{"formula": "ZnInGaO4", "sg": "R3m", "case": "Li on In's site, ordered model, charge -2", "xc": "DFT-HSE06", "Li–O interatomic distance (3 closest O neighbours) [Å]": 2.25, "Li–O distance (4th to 6th nearest O atoms) [Å]": 2.28}
{"formula": "bixbyite In2O3", "sg": "#206", "case": "Li_i, defect charge of +1", "xc": "DFT-r2SCAN", "Li–O distance (5th to 6th nearest O atoms) [Å]": 2.66, "radial spring constant between lithium and the 5th to 6th closest oxygen atoms [eV/Å²]": -0.8, "d(Li–In) for the 2nd–5th nearest In atoms [Å]": 2.67, "Li–In stretching force constant for the 2nd to 5th nearest In atoms [eV/Å²]": 2.6}